First-principles data

When the Lu_{Hf}–Cu_{i} complex in baddeleyite-type HfO2 (most favourable atomic arrangement for each defect charge) is calculated with r2SCAN meta-GGA (remark: not checked against measurements), the lowest diagonal component of the elastic dipole tensor in its principal axes, for charge state +2 and a Fermi level at the valence band edge (positive if it swells the crystal) is 9.0 eV, the elastic dipole tensor, middle principal component, q = +2, EF at VBM, positive if the defect expands the lattice is 14.2 eV and the maximum eigenvalue of the elastic dipole tensor Pij for q = +2 and EF = E_VBM (positive = expansive) is 20.5 eV.